Compound & Case & Functional & Remark & ¹⁷O quadrupole coupling constant (C_Q) [MHz] & Electric-field-gradient (EFG) asymmetry η \\
\hline
amorphous InGaZnO4 with a low mass density of 4.75 g cm⁻³ & O atom (bonded to 2 In and 1 Ga at 1.90 to 2.14 Å), defect-free, quenched sample 5 & r2SCAN & such values missed their lab check; a learned potential made the glass & 3.16 & 0.35 \\